Formula, Space group, System, Functional, Remark, Result
α-Al2O3, R-3c, "Hf on Al's site next to Hf on Al's site, charge 0, spin 1, about Ci symmetry, nucleus: O with 3 Al at 1.83 to 1.98 Å and 1 Hf at 2.08 Å, 2.08 Å from the atom with the most spin, mean of 2 alike", PBEsol on HSE06 geometries, "the ground state is unsure; the sign means little, as η is near 1", ¹⁷O quadrupole coupling constant -1.92 MHz
"fluorinated rutile SnO2(110), with 9.3 F per nm²", -, "ligand transfer F* + TiCl4 → Cl* + TiFCl3, which hands Cl to a top Sn atom (originally bonded to 5 O and 1 F), 1.29 nm² cell", transition-state theory on rev-vdW-DF2//r2SCAN+rVV10, r2SCAN+rVV10 missed its lab check on barriers; a higher saddle may lie on the way; sensitive to the slab's thickness, "log10(rate/s⁻¹) per free site, from the gas at 1 Torr and 150 °C -1.0; log10(rate/s⁻¹) per free site, from the gas at 1 Torr and 250 °C -0.7; log10(rate/s⁻¹) per free site, from the gas at 1 Torr and 350 °C -0.5; log10(k/s⁻¹) from the adsorbed state at 150 °C 7.6; log10(k/s⁻¹) from the adsorbed state at 250 °C 8.4; log10(k/s⁻¹) from the adsorbed state at 350 °C 9.0"
reaction Ir(MeCp)(chd)* → Ir(MeCp)* + chd* on Ir(211) precovered with 7.7 NH per nm², -, "1.82 nm² cell, chd: 1,3-cyclohexadiene", harmonic transition-state theory on r2SCAN+rVV10//rev-vdW-DF2, "the same calculation in rev-vdW-DF2 missed its lab check on clean surfaces' barriers; an adsorbate's ring lies on the surface, and has nearly left its metal; the barrier may be far too high, as the path may not begin at the reactant's lowest pose; a lower path may have been missed; DFT didn't follow the whole path; may be too fast, as any rise to the separated fragments isn't counted", base-10 logarithm of the forward reaction rate constant in s⁻¹ at 200 °C -8.0; base-10 logarithm of the forward reaction rate constant in s⁻¹ at 300 °C -4.1; base-10 logarithm of the forward reaction rate constant in s⁻¹ at 400 °C -1.4
tetragonal (P42/nmc) HfO2 with Sc on 6.25% of the cation sites and compensating vacancies on 1.56% of the O sites, -, "clamped to the polar phase's (111) plane at -3% biaxial strain, in its own lowest orientation, one quasi-random Hf30Sc2O63 cell", HSE06 on r2SCAN+rVV10 geometries, "not checked against measurements; the tetragonal cell is distorted, and is tetragonal only on average", "highest occupied electronic level measured from that of the polar Pca2_1 film, with energies lined up at the anions -0.12 eV; conduction-band-minimum shift from the polar Pca21 film's value, anion-aligned 0.43 eV"
cubic Y2O3, #206, "hydrogen-hydrogen pair (H_i–H_i), charge -1, spin 1/2, about C3 symmetry, nucleus: O with 4 Y at 2.26 to 2.35 Å and 1 H at 2.40 Å, 2.4 Å from the atom with the most spin, mean of 3 alike", r2SCAN on HSE06 geometries, this charge is never the stable one; in a test radical the isotropic part was over 25% off the all-electron value, isotropic ¹⁷O hyperfine constant A_iso -24.4 MHz; anisotropic ¹⁷O hyperfine coupling constant b (A∥ = a + 2b) -14.0 MHz
MoSi2, #139, "solute Y atoms, rich limits set by the pure elements or spontaneous vacancies, ignoring other compounds", optB86b-vdW on r2SCAN geometries, the same calculation in r2SCAN missed its lab check; may not be converged with the cell's size; this route is in doubt, "Q (V_Mo mechanism, equilibrium, Mo-rich, from the most stable site) 9.86 eV; equilibrium activation energy Q for diffusion via Mo vacancies in the Si-rich limit, measured from its lowest-energy site 7.39 eV"
amorphous-phase InGaZnO4, -, "O atom (bonded to 3 In and 1 Zn; 3.88 Å from the defect) at an O vacancy holding one H (charge -1; as H on metal; the missing O was bonded to 2 In and 2 Zn; nearest metals Zn at 1.8 Å, Zn at 2.0 Å, In at 2.1 Å, In at 2.6 Å and Zn at 3.8 Å)", r2SCAN, "not checked against measurements; a learned potential made the glass; it may ionize in a larger cell; metals trap two of the electrons, and in HSE06 such forms are almost never as stable as charge +1; without the cell's charged background, about 0.2 eV higher per unit of positive charge; with the core hole its sign may differ", initial-state O 1s core-level binding energy shift relative to the O average in the defect-free film 0.08 eV; initial-state O 1s core-level binding energy shift relative to the same atom in the defect-free structure -0.03 eV
(0001) surface of β-Si3N4 bearing 6.0 NH2 and 6.0 NH per square nanometer, -, "band of the symmetric N-H stretch of weakly hydrogen-bonded NH2 bonded to Si (2 modes per cell) at the reacting site after the step N-H* + HfI4 → N-HfI3* + HI, 1.5 nm² cell", rev-vdW-DF2, the product may have lower forms, mean bond distance of the stretching bonds 1.024 Å
low-cristobalite SiO2(101) (single-silanol coverage: 4.9 nm⁻²), -, "band of the Si-O stretch of OH bonded to Hf and Si (one mode per cell) at the reacting site after the step O-HfCl2(OH)* + H2O → O-HfCl(OH)2* + HCl (earlier: HfCl4 binds at O-H and loses Cl as HCl, then H2O replaces the grafted group's Cl with OH, releasing HCl), 1.6 nm² cell", rev-vdW-DF2, not checked against measurements; the product may have lower forms, IIR per cell (E ⊥ surface) 21 km/mol
V_O near the a-La2O3/a-SiO2 interface, -, "5.8 Å into the amorphous La2O3 from interface 2, at a site bonded to 3 La", TASK, one site in one model; a lower structure may be missing; the same calculation in HSE06 missed its lab check, "ε(+2/+1) − E_VBM, a-La2O3 3.54 eV"
wurtzite GaN with Mg on 16.7% of the cation sites and Ti on 16.7% of the cation sites, -, "(0001) film at +2% biaxial strain, one quasi-random Ga32Mg8Ti8N48 cell", PBEsol, the same calculation in r2SCAN+rVV10 missed its lab check, ε∞ (E ⊥ c) 6.44; high-frequency dielectric constant parallel to the c axis 6.70
monoclinic Ga2O3, -, "sulfur-carbon pair (S_O–C_O), charge +1, spin 1/2, on the O site with 3 Ga at a mean 1.91 Å and the O site with 3 Ga at a mean 1.91 Å, about C1 symmetry, nucleus: C with 1 S at 1.75 Å and 2 Ga at 1.94 to 2.02 Å, part of the defect and with the most spin", PBEsol on HSE06 geometries, this charge is never the stable one, carbon-13 contact hyperfine coupling 62.3 MHz; anisotropic ¹³C HFC A_aniso (A∥ = A_iso + 2A_aniso) 52.7 MHz; ∫(ρ↑ − ρ↓) dV over the atom's Voronoi cell 0.575 electrons
a bilayer of ZrSSe (Se-Zr-S from the bottom) on SnSe2 sliding from AbC AcB to AbC BaC stacking, -, "sites lettered from the bottom, anions in capitals, strained to a common lattice", HSE06-D3(BJ) on r2SCAN+rVV10 geometries, not checked against measurements, "Δ(V_vac,top − V_vac,bottom) -95.0 mV; reversible 2D polarisation P⊥ (half the absolute change in perpendicular dipole moment per unit area) 0.421 pC/m"
MoC, #187, "vacancy-assisted lithium migration, on Mo's site, paired with a vacancy of Mo, rich limits set by the pure elements or spontaneous vacancies, ignoring other compounds", PBEsol on r2SCAN geometries, the same calculation in r2SCAN missed its lab check; diffusion in real samples may be far faster, "Ea for diffusion, equilibrium cv, Mo-rich 8.52 eV; Ea for diffusion, equilibrium cv, C-rich 8.07 eV"
an extra Co atom in amorphous Al2SiO5, -, "charge +2, mean over cells", PBEsol on r2SCAN geometries, not checked against measurements; a learned potential made the glass, "Em (10 Å, from lowest-energy site) 2.19 eV"
amorphous 2:3:1 indium-gallium-zinc oxide, -, "H atom (neighbours Ga at 1.87 Å (which has 4 O), In at 1.95 Å (5 O); nearest O at 2.40 and 2.56 Å) at interstitial H (charge -1; as H on metal; nearest metals Ga at 1.9 Å, In at 1.9 Å, Ga at 3.0 Å, Ga at 3.2 Å and Ga at 3.3 Å)", LAK on r2SCAN geometries, "such values missed their lab check, which had only other elements; a learned potential made the glass; usually not the lowest form at this charge; the sign means little, as η is near 1", ²H quadrupole coupling constant C_Q 0.029 MHz; asymmetry ηQ of the quadrupole coupling tensor 0.97